Computed values

Q: What does r²SCAN give for W3Ta3Al2 [Pmm2, no. 25]?
A: The B_0 is 224 GPa.

Q: What does PET-OMat-S (machine-learned potential) give for PtCo2Ru2Al5 [C2/m, no. 12]?
A: The B_0 is 157 GPa.

Task: estimate the r²SCAN result for FeIrPt6 [I4/mmm, no. 139].
Answer: B_0 268 GPa

Q: What does SevenNet-0 (machine-learned potential) give for Ta2Cr2MoFe [C2/m]?
A: The B_0 is 211 GPa.

Q: What does PBEsol give for Ba6NO3F2 [C2/m, no. 12]?
A: The B_0 is 64 GPa.

Q: What does AM05 give for CsRbPdH4 [I-4m2]?
A: The B_0 is 12 GPa.

Task: estimate the r²SCAN result for ordered HfTe0.5Se3.5 [Pm, no. 6].
Answer: B_0 42 GPa

Task: estimate the rVV10 result for SnZrBr6 [C2/m, no. 12].
Answer: B_0 21 GPa